reaction Zn(C2H5)2* → Zn(C2H5)* + C2H5* on Ru(0001) precovered with 3.1 Me-amd per nm², 1.59 nm² cell, Me-amd: N,N'-dimethylacetamidinate | rev-vdW-DF2 (remark: this method missed its lab check on clean surfaces' barriers; any barrier to entering the layer is left out) | Ea,app (from the gas-phase reactant) -0.65 eV
4H-SiC(0001) with one Si–H bond at every outermost Si atom, band of the antisymmetric C-H stretch of CH3 bonded to N (the 2nd highest in wavenumber of 3 such; 3 modes per cell) at the reacting site after the step Si-H* + Hf(NMe2)4 → Si-Hf(NMe2)3* + HNMe2, 1.0 nm² cell | r2SCAN+rVV10 (remark: the product may have lower forms) | bond length averaged over the stretching bonds 1.094 Å | Cartesian interatomic force constant along the bond 29.2 eV/Å²
amorphous In-Ga-Zn-O (In:Ga:Zn = 2:1:1), In atom (neighbours O at 2.14, 2.15, 2.26 and 2.32 Å; H at 1.73 Å; nearest metal Zn at 3.08 Å; 1.73 Å from the defect) at an O vacancy with one H 2.9 Å away (charge -1; as H on metal; the missing O was bonded to 2 In, 1 Ga and 1 Zn; the metals nearest to the vacant site are Ga at 1.6 Å, In at 1.9 Å, Zn at 2.3 Å, In at 2.3 Å and Zn at 3.0 Å) | HSE06 ΔSCF on r2SCAN geometries (remark: not checked against measurements; a learned potential made the glass; it may ionize in a larger cell; metals trap two of the electrons, and in HSE06 such forms are almost never as stable as charge +1; without the cell's charged background, about 0.2 eV higher per unit of positive charge) | XPS chemical shift ΔEb of the In 3d level relative to its mean in the defect-free film -0.22 eV
Si (space group Fd-3m), interstitial H at the perfect 60° dislocation, Burgers vector 1/2⟨110⟩, line along ⟨110⟩, glide plane (111), core structure: glide set, with a 5/7 ring and its core atoms paired along the line, one defect per 15.4 Å of line | HSE06 on r2SCAN geometries (remark: not checked against measurements) | most stable charge state at the dislocation core with the Fermi level at mid-gap 0.00 e | equilibrium charge state q in the bulk for EF = E_VBM + Eg/2 1 e | ε(+1/0) − E_VBM,bulk at the core 0.46 eV | (+1/-1) transition level above the bulk valence band maximum for the defect in bulk material 0.81 eV